| Compound | Symmetry | Case | Theory | d_NN(Ar) in the bulk [Å] | Löwdin atomic charge on Ar (bulk) [e] |
|---|---|---|---|---|---|
| Ta | No. 229 | argon replacing tantalum at the pure screw (1/2)⟨111⟩ dislocation, Burgers vector b = 1/2⟨111⟩, ξ = ⟨111⟩, linear defect density of 1 per 8.5 Å | DFT-PBEsol | 2.61 | 0.53 |